Q³ α-cristobalite SiO₂(101) surface (4.9 SiOH nm⁻²), band of the Hf-O stretch of OH bonded to Hf and O (mixed with the skeletal bend at O bonded to Hf and O; one mode per cell) at the reacting site after the step O-HfCl3* + H2O2 → O-HfCl2(OOH)* + HCl (earlier: HfCl4 binds at O-H and loses Cl as HCl), 1.6 nm² cell by PBEsol (remark: such values missed their lab check in r2SCAN+rVV10; the product may have lower forms; less sure, as it couples to atoms that were held) → harmonic wavenumber 315 cm-1